bare (-111) surface of monoclinic HfO2, C atom (bonded to H, O and 2 C) of intact adsorbed AlMe2(OiPr), coverage 0.76 per nm² by r2SCAN ΔSCF on r2SCAN+rVV10 geometries (remark: its lab check passed, but had no case like this) -> core-level C 1s binding energy (from the vacuum level of the adsorbate-free surface, calibrated to one measured line) 291.83 eV
bare CoSi2(111), ending in a Si-Co-Si trilayer, C atom (bonded to O and Co, and to Co of the surface) of intact adsorbed Co2(CO)8, coverage 0.91 per nm² by r2SCAN ΔSCF on r2SCAN+rVV10 geometries (remark: its lab check passed, but had no case like this; at best metastable, as a reacted form is lower) -> core-level C 1s binding energy (from the Fermi level, calibrated to one measured line) 284.98 eV
(101) face of alpha-cristobalite SiO2 carrying 4.9 hydroxyls per square nanometre as single silanols, C atom (in C10H24N3O3W; bonded to N and 3 C; one of 2 alike) of the adsorbed product of the step O-W(NtBu)2(NMe2)* + O3 → O-W(NtBu)2(NMeCH2-OOOH)* (earlier: W(NtBu)2(NMe2)2 binds at O-H and loses NMe2 as HNMe2), coverage 0.61 per nm² by HSE06 ΔSCF on r2SCAN+rVV10 geometries (remark: its lab check passed, but had no case like this; the product may have lower forms) -> core-level C 1s binding energy (from the vacuum level of the adsorbate-free surface, calibrated to one measured line) 291.44 eV
TiO2(101) (anatase, clean surface), C atom (bonded to 2 C and F; one of 2 alike) of intact adsorbed hexafluorobutadiene, coverage 0.86 per nm² by HSE06 ΔSCF on r2SCAN+rVV10 geometries (remark: its lab check passed, but had no case like this; at best metastable, as a reacted form is lower) -> core-level C 1s binding energy (from the vacuum level of the adsorbate-free surface, calibrated to one measured line) 293.72 eV
Ge(100)-2×1 surface saturated with H–Ge–Ge–OH dimers, all oriented the same way within a row, C atom (in C5H2F6O2; bonded to O and 2 C, and to O of the surface) of reacted hexafluoroacetylacetone (enol) (turned into C5H3F6O3 (with OH from the slab, on Ge)), coverage 0.78 per nm² by r2SCAN ΔSCF on r2SCAN+rVV10 geometries (remark: its lab check passed, but had no case like this; other products may be lower) -> core-level C 1s binding energy (from the vacuum level of the adsorbate-free surface, calibrated to one measured line) 293.12 eV
fluorinated wurtzite ZnO(10-10) (F coverage 11.9 nm⁻²), C atom (in C2H6In; bonded to 3 H and In; C-In 2.13 Å) of reacted InMe3 (split into C2H6In (on F and O) and CH3 (on Zn)), coverage 0.75 per nm² by r2SCAN ΔSCF on r2SCAN+rVV10 geometries (remark: its lab check passed, but had no case like this; the surface is metastable, as it has a lower form; other products may be lower) -> core-level C 1s binding energy (from the vacuum level of the adsorbate-free surface, calibrated to one measured line) 289.91 eV
clean Co(0001), C atom (bonded to 3 H and C; 3.4 Å above the adsorbate-free surface's top heavy atom) of intact adsorbed AlEt3, coverage 1.19 per nm² by PBEsol ΔSCF on r2SCAN+rVV10 geometries (remark: its lab check passed, but had no case like this; partly dissociated, with a bond stretched by over 18%; at best metastable, as a reacted form is lower) -> core-level C 1s binding energy (from the Fermi level, calibrated to one measured line) 284.45 eV
(010) β-Ga2O3 hydroxylated to 5.8 bridging and 5.8 terminal OH/nm², C atom (in C11H25HfN3; bonded to H, 2 C and Hf; one of 5 alike) of reacted HfCp(NMe2)3 (turned into C11H25HfN3 (with H2 from the slab, on O)), coverage 0.73 per nm² by r2SCAN ΔSCF on r2SCAN+rVV10 geometries (remark: its lab check passed, but had no case like this; other products may be lower) -> core-level C 1s binding energy (from the vacuum level of the adsorbate-free surface, calibrated to one measured line) 289.98 eV
clean Pt(111), C atom (bonded to H and 2 C, and to Pt of the surface) of intact adsorbed hexafluoroacetylacetone (enol), coverage 0.94 per nm² by RPBE ΔSCF on r2SCAN+rVV10 geometries (remark: its lab check passed, but had no case like this) -> core-level C 1s binding energy (from the Fermi level, calibrated to one measured line) 284.29 eV
clean 4H-SiC(11-20) surface, surface C atom (bonded to H and 3 Si; level with the adsorbate-free surface's top heavy atom) beside reacted HF (split into F (on Si) and H (on C)), coverage 0.93 per nm² by HSE06 ΔSCF on r2SCAN+rVV10 geometries (remark: other products may be lower) -> core-level C 1s binding energy (from the vacuum level of the adsorbate-free surface, calibrated to one measured line) 288.66 eV, core-level C 1s binding-energy shift (relative to the substrate's own line) 0.77 eV
β-Si3N4(0001) with 6.0 F and 6.0 NH per nm², C atom (bonded to 2 H, C and Al; one of 3 alike) of intact adsorbed AlEt3, coverage 0.67 per nm² by r2SCAN ΔSCF on r2SCAN+rVV10 geometries (remark: its lab check passed, but had no case like this; at best metastable, as a reacted form is lower) -> core-level C 1s binding energy (from the vacuum level of the adsorbate-free surface, calibrated to one measured line) 288.20 eV
bare (111) face of Cu2O, C atom (bonded to 3 H and O) of intact adsorbed MeOH, coverage 0.81 per nm² by PBEsol ΔSCF on r2SCAN+rVV10 geometries (remark: its lab check passed, but had no case like this; another termination may be more stable; the surface is metastable, as it has a lower form; includes a rearrangement of the slab; less sure, as electrons probably drifted into a level that the hole pulls down) -> core-level C 1s binding energy (from the vacuum level of the adsorbate-free surface, calibrated to one measured line) 291.92 eV
CH3/Si(111) (1 ML, atop), surface C atom (bonded to 3 H, and to C of the adsorbate; 0.9 Å above the adsorbate-free surface's top heavy atom) beside reacted CF2 (turned into C2H3F2 (with CH3 from the slab, on Si)), coverage 0.87 per nm² by PBEsol ΔSCF on r2SCAN+rVV10 geometries (remark: other products may be lower) -> core-level C 1s binding energy (from the vacuum level of the adsorbate-free surface, calibrated to one measured line) 289.10 eV
(-111)-oriented monoclinic ZrO2 after surface hydroxylation (4.5 × 10¹⁴ OH/cm² in bridging sites), C atom (in C4H12N2Zr; bonded to 3 H and N; one of 4 alike) of the adsorbed product of the step O-H* + O-Zr(NMe2)3* → (O)2Zr(NMe2)2* + HNMe2 (earlier: Zr(NMe2)4 binds at O-H and loses NMe2 as HNMe2), coverage 0.75 per nm² by PBEsol ΔSCF on r2SCAN+rVV10 geometries (remark: its lab check passed, but had no case like this; the product may have lower forms) -> core-level C 1s binding energy (from the vacuum level of the adsorbate-free surface, calibrated to one measured line) 290.08 eV
clean NiSi(010) (Pnma setting, b the shortest axis), C atom (bonded to 3 H and N; one of 8 alike) of intact adsorbed Sn(NMe2)4, coverage 0.44 per nm² by RPBE ΔSCF on r2SCAN+rVV10 geometries (remark: its lab check passed, but had no case like this; the thin slab distorts; the surface is metastable, as it has a lower form; at best metastable, as a reacted form is lower; a charge-transfer final state, so the main line may lie higher) -> core-level C 1s binding energy (from the Fermi level, calibrated to one measured line) 285.22 eV
AlN(0001) with OH (θ = 3/4) and H2O (θ = 1/4) coadsorbed on separate top-layer Al atoms, C atom (in C8H26HfN4; bonded to 3 H and N; one of 8 alike) of reacted Hf(NMe2)4 (turned into C8H26HfN4 (with H2 from the slab, on O)), coverage 1.00 per nm² by PBEsol ΔSCF on r2SCAN+rVV10 geometries (remark: its lab check passed, but had no case like this; the slab has an unscreened polarization field; the surface is metastable, as it has a lower form; the slab's own field lowers the top's lines by roughly 0.55 eV against the substrate's; other products may be lower) -> core-level C 1s binding energy (from the vacuum level of the adsorbate-free surface, calibrated to one measured line) 291.47 eV